Calculated properties

[DFT (r2SCAN)] HgZn3 [R-3m]: magnetization M = 0.00 μB/atom
[r2SCAN+D3] La3GdO4Cl4 [P4mm]: magnetization M = 0.58 μB/atom
[r2SCAN+U] paramontroseite O2V [No. 62]: largest local moment = 0.80 μ_B, saturation magnetization = 0.36 T, FM stabilisation energy against the most favourable competing order = 8 meV per magnetic atom
[r2SCAN+rVV10] CdFeTe2 [Pmc21]: density ρ = 5.65 g cm⁻³, E_hull (compound itself excluded from the hull) = 116 meV atom⁻¹, cohesive energy per atom = 3.01 eV per atom
[DFT (PBE)] F4Li2Mn [No. 139]: largest local moment = 4.08 μ_B, saturation magnetization = 0.00 T, FM stabilisation energy against the most favourable competing order = -59 meV per magnetic atom
[DFT (r2SCAN)] NiPd2Te2 [No. 115]: incompressibility = 111 GPa
[DFT (r2SCAN)] U2B2C [R-3m]: volume per atom = 12.5 Å^3/atom
[DFT (r2SCAN)] InLi3 [No. 225]: density ρ = 3.07 g cm⁻³, E_hull (compound itself excluded from the hull) = 9 meV atom⁻¹, cohesive energy per atom = 2.07 eV per atom, density of states at the Fermi energy = 0.37 per eV per atom